Crystal & Space group & Case & Theory & Remark & Result \\
\hline
Ru9Ir7 & P3m1, #156 & Pd_{Ru} (site 7 of 9), 11.1% Pd doping & v2-sregTM & - & electronic DOS in a window of about ±0.4 eV centered on the Fermi energy 0.986 states/eV per atom \\
HfZr3Ti4N4 & Pm, #6 & C_{N} (next to 5 Ti and 1 Zr), substituted fraction x = 1/8 & r²SCAN & - & electronic DOS in a window of about ±0.4 eV centered on the Fermi energy 0.475 states/eV per atom \\
FeNi2GeO6 & R3, #146 & Si_{Ge}, substituted fraction x = 1/4 & r²SCAN & doubtful: the cells may differ in a second way, such as a distortion that only some of them made, so their differences needn't come from the stated change & electronic DOS in a window of about ±0.4 eV centered on the Fermi energy 0.224 states/eV per atom \\
La8Ge5Bi & I-4, #82 & - & r²SCAN+SOC & - & electronic DOS in a window of about ±0.4 eV centered on the Fermi energy 0.599 states/eV per atom \\
W7MoN8 & P2, #3 & - & r²SCAN+SOC & - & electronic DOS in a window of about ±0.4 eV centered on the Fermi energy 0.515 states/eV per atom \\
AgGeSiP3 & Cm, #8 & - & GGA-PBEsol & - & electronic DOS in a window of about ±0.4 eV centered on the Fermi energy 0.144 states/eV per atom \\
ScHf5N6 & C2/m & neutral N vacancy (site 1 of 2), 36-atom cell & GGA-PBEsol & - & electronic DOS in a window of about ±0.4 eV centered on the Fermi energy 0.299 states/eV per atom \\
Ta4FePt & P4/mcc & neutral Pt-on-Ta antisite, 24-atom cell & HSE & - & electronic DOS in a window of about ±0.4 eV centered on the Fermi energy 0.618 states/eV per atom \\
Cr8C7P & C2, #5 & - & r²SCAN & - & electronic DOS in a window of about ±0.4 eV centered on the Fermi energy 0.571 states/eV per atom; ΔE_mix vs. Cmcm CrP and Cmcm CrC 66.09 meV per atom \\
RuBiO4 & Cmcm, #63 & - & LDA & - & electronic DOS in a window of about ±0.4 eV centered on the Fermi energy 0.559 states/eV per atom; spin polarisation near the Fermi level 1.61 %; largest atomic spin magnetic moment 0.053 μB \\
Nb2RhS6 & - & neutral V_{Rh} in a sheet, supercell of 45 atoms & r²SCAN+SOC & - & electronic DOS in a window of about ±0.4 eV centered on the Fermi energy 0.387 states/eV per atom \\
WMo3 & P2/m & neutral N interstitial, 32-atom cell & HSE & - & electronic DOS in a window of about ±0.4 eV centered on the Fermi energy 0.467 states/eV per atom \\
La6AsP2Te3 & P-1, #2 & - & r²SCAN & - & electronic DOS in a window of about ±0.4 eV centered on the Fermi energy 0.411 states/eV per atom \\
Pt2InS3 & P-3m1, #164 & Cd_{In}, 25% Cd doping & HLE17 & - & electronic DOS in a window of about ±0.4 eV centered on the Fermi energy 0.260 states/eV per atom \\
Ti2Pt2SSe7 & P3m1, #156 & Te_{Se} (site 6 of 7), substituted fraction x = 1/21 & rev-vdW-DF2 & - & electronic DOS in a window of about ±0.4 eV centered on the Fermi energy 0.344 states/eV per atom \\
TaRuPd2 & P4/mmm, #123 & - & vdW-DF3-opt1 & - & electronic DOS in a window of about ±0.4 eV centered on the Fermi energy 0.669 states/eV per atom \\
MgTa2Pd9 & P4/mmm & Mo substituting for Ta, 1 in 8 & BEEF-vdW & - & electronic DOS in a window of about ±0.4 eV centered on the Fermi energy 0.345 states/eV per atom; spin polarisation near the Fermi level 23.01 %; largest atomic spin magnetic moment 1.585 μB \\
V12SnGe3 & Pmmm, #47 & Al_{Ge} (site 2 of 2), substituted fraction x = 1/6 & r²SCAN & - & electronic DOS in a window of about ±0.4 eV centered on the Fermi energy 1.179 states/eV per atom \\
Pd6AuIn5 & Immm, #71 & - & r²SCAN & - & electronic DOS in a window of about ±0.4 eV centered on the Fermi energy 0.346 states/eV per atom \\
Co5NiSe8 & I-4m2 & neutral Ni interstitial, 28-atom cell & r²SCAN & - & electronic DOS in a window of about ±0.4 eV centered on the Fermi energy 0.564 states/eV per atom \\
Ta4AlC3 MAX phase & - & La_{Ta} (6-fold site), 4.17% La doping & r²SCAN+SOC & - & electronic DOS in a window of about ±0.4 eV centered on the Fermi energy 0.262 states/eV per atom \\
V2AuS4 & Imm2 & neutral Au vacancy, 35-atom cell & LDA & - & electronic DOS in a window of about ±0.4 eV centered on the Fermi energy 0.612 states/eV per atom \\
TaMo3Se7Te & P1, #1 & - & HSE06+D3(BJ) & - & electronic DOS in a window of about ±0.4 eV centered on the Fermi energy 0.257 states/eV per atom \\
Y3Zn9Al2 & C2/m & Pb substituting for Al, 1 in 4 & HSE12s & - & electronic DOS in a window of about ±0.4 eV centered on the Fermi energy 0.374 states/eV per atom \\